{"formula": "diamond cubic Si", "sg": "Fd-3m", "case": "Ge on Si's site next to interstitial Si, charge -1, spin 1/2, about Cs symmetry, nucleus: Si with 4 Si at 2.35 to 2.47 Å and 1 Ge at 2.53 Å, 2.53 Å from the atom with the most spin, mean of 2 alike", "xc": "HSE06", "remark": "probably depends on the cell's size; sensitive to the k-mesh; the isotropic part lacks core polarization", "principal ²⁹Si hyperfine value (smallest in size) [MHz]": 20.1, "principal ²⁹Si hyperfine value (middle in size) [MHz]": 21.0, "principal ²⁹Si hyperfine value (largest in size) [MHz]": 22.6}